TaNbO<sub>5</sub> (space group Pmc2<sub>1</sub>, no. 26) by GGA-PBE -> average volume per atom 17.8 Å3/atom
Mg<sub>2</sub>GaAl<sub>3</sub>O<sub>8</sub> (space group Cm, no. 8) by MACE-MPA-0 (machine-learned potential) -> G<sub>VRH</sub> 60.76 GPa, aggregate Young's modulus Y (VRH) 163.0 GPa, Poisson's ratio ν<sub>H</sub> in the Hill approximation 0.341, polycrystalline longitudinal elastic wave velocity v<sub>l</sub> 8.188 km s⁻¹, polycrystalline transverse sound velocity 4.022 km s⁻¹, θ<sub>D</sub> from elastic constants 617.4 K